{"formula": "TaCo₄Al₃(1 1 4) slab", "sg": "I4/mmm", "xc": "r2SCAN", "γ_surf [J/m^2]": 2.5}
{"formula": "BaPbSe2", "sg": "P21/c", "xc": "HSEsol", "magnetic moment [Bohr magnetons per atom]": 0.0}
{"formula": "BaLuGaO₂Se₂", "sg": "P2₁/c", "xc": "r2SCAN+rVV10", "enthalpy of formation [eV/atom]": -2.3}
{"formula": "Ti₃BeGe₄Sb₂(1 1 6) slab", "sg": "P4/nmm", "xc": "r2SCAN", "work function [eV]": 4.5}
{"formula": "BaCaF₄", "sg": "I4₁/amd", "xc": "r2SCAN+U", "bulk modulus B0 [GPa]": 72}
{"formula": "YBiTeO6", "sg": "P212121", "case": "(010) surface, slab: large", "xc": "the study of adsorption in HSE06 (starting from r2SCAN's structures)", "OH adsorption energy (HSE06) [eV]": 2.17}
{"formula": "YSc₂Si₂", "sg": "I4/mmm", "xc": "r2SCAN", "remark": "the magnetic order is undecided", "magnetic moment [Bohr magnetons per atom]": 0.0}
{"formula": "LuTi2Ni4Pd5", "sg": "P4/mmm", "case": "(113) surface, no spin", "xc": "r2SCAN", "γ_surf [J/m^2]": 1.9}
{"formula": "monoclinic InVO4", "sg": "C2/m", "xc": "r2SCAN+rVV10", "enthalpy of formation [eV/atom]": -2.3}
{"formula": "Co₄Ni₅", "sg": "I4/mmm", "xc": "r2SCAN", "highest magnetic moment on any atom [μB]": 1.98, "saturation magnetisation μ_0M_s [T]": 1.33, "magnitude of the spin polarisation P at the Fermi energy [%]": 73, "ferromagnetic stabilization energy relative to the lowest competing magnetic order [meV per magnetic atom]": 84}
{"formula": "TaRh6Zn5", "sg": "Cmmm", "xc": "r2SCAN", "mass per unit volume [g cm⁻³]": 11.37, "formation energy with respect to competing phases [meV per atom]": -10, "atomisation energy per atom [eV/atom]": 4.58, "electronic density of states at the Fermi level N(EF) [per eV per atom]": 0.36}
{"formula": "SmRuGe(1 0 1) slab", "sg": "Pnma", "xc": "r2SCAN", "work function [eV]": 2.9}
{"formula": "LaCu₁₆Ga₈Al₇Te₃₂", "sg": "P1", "case": "no spin", "xc": "HSEsol", "enthalpy of formation [eV/atom]": -0.5}
{"formula": "CaAg₄W₃O₁₂", "sg": "P2/c", "xc": "r2SCAN", "enthalpy of formation [eV/atom]": -1.8}
{"formula": "dysprosium borate", "sg": "R3̄c", "xc": "r2SCAN", "G [GPa]": 61, "elastic modulus (E) [GPa]": 161}
{"formula": "nickel dinitrate(0 0 1) slab", "sg": "P1̄", "xc": "r2SCAN+U+rVV10", "γ_surf [J/m^2]": 0.4}